Computed values

r2SCAN gives wurtzite Al0.75Sc0.25N with Be on 6.25% of the cation sites and compensating vacancies on 2.08% of the N sites (stress-free, one quasi-random Al33Sc12Be3N47 cell, single domain) (remark: not checked against measurements) a C11 of 295 GPa, a C12 of 127 GPa, a C13 of 117 GPa, a C33 of 244 GPa and a C44 of 94 GPa.
LDA gives polar orthorhombic (Pca21) HfO2 with uncompensated vacancies on 3.12% of the O sites ((111) film at 0% biaxial strain, Hf32O62 cell, single domain, axis 1 the long one and 3 along the polarization as counted from fluorite) (remark: not checked against measurements) a C11 of 421 GPa, a C22 of 401 GPa, a C33 of 365 GPa, a C23 of 132 GPa, a C13 of 131 GPa and a C12 of 170 GPa.